First-principles data

| Crystal | Symmetry | Functional | Result | measured |
|---|---|---|---|---|
| ZrPt | Pm-3m | DFT-r2SCAN | net spin moment 0.00 μB per atom | - |
| PdS₂ | Cc | r²SCAN+rVV10 | theoretical density 4.83 g/cm³; E_coh per atom 3.86 eV per atom | PdS2 (orthorhombic, Pbca): density = 4.71 g/cm³ |
| NaIn5Se5S3 | R3m | r²SCAN+rVV10 | formation enthalpy -0.77 eV per atom | - |
| NaScS₂ | R3̄m | HSE06, on the structure from r²SCAN+rVV10 | HSE06 electronic dielectric constant 5.15 | - |